transition-state theory on optB88-vdW//r2SCAN+rVV10 predicts that the reaction O-H* + Ru(dmpd)2 → O-Ru(dmpd)* + Hdmpd (Ru(dmpd)2 = bis(2,4-dimethylpentadienyl)ruthenium) at a full inhibitor layer of bis(dimethylamino)dimethylsilane (bound by SiMe2(NMe2)2 + H* → SiC4H12N* + C2H7N; 2.1 per nm²), less one molecule per cell, on amorphous SiO2 with 4.1×10¹⁴ OH/cm² (1.45 nm² cell, gas at 10 Pa) (remark: not checked against measurements; one patch of a glass that a learned potential made; the reference layer relaxed to a lower form; the slab has a lower form; with estimated vibrations) has a Arrhenius activation energy of the reaction from the adsorbed state (250 °C) of 1.21 eV, a log10 of the rate constant of the reaction from the adsorbed state in s⁻¹ (250 °C) of 2.2, a log10 of the reverse rate constant in s⁻¹ (250 °C) of 4.0, a Arrhenius activation energy of desorption of the gaseous product (250 °C) of 1.47 eV, a log10 of the rate constant of desorption of the gaseous product in s⁻¹ (250 °C) of 5.5 and a log10 of the reaction probability per collision (250 °C) of -7.4.
LAK on r2SCAN geometries predicts that an O atom (bonded to 3 In and 1 Ga at 1.86 to 2.45 Å) in amorphous InGaZnO4 cooled from the melt at 270 K/ps (defect-free, quenched sample 1) (remark: such values missed their lab check; a learned potential made the glass) has a quadrupole coupling C_Q of ¹⁷O of 2.91 MHz.
transition-state theory on HSE06-D3(BJ)//r2SCAN+rVV10 with a ωB97M-V cluster correction predicts that the reaction GeH3Cl(g) → GeH3* + Cl* (dissociative adsorption) at two bonded surface atoms (bare Si and bare Si) on otherwise H-covered Si(110) (1.25 nm² cell) (remark: r2SCAN+rVV10 missed its lab check on barriers) has a log10 of the rate constant of crossing the barrier in s⁻¹ (from the adsorbed state, 800 °C) of 11.5 and a log10 of the rate constant of crossing the barrier in s⁻¹ (from the adsorbed state, 1000 °C) of 11.6.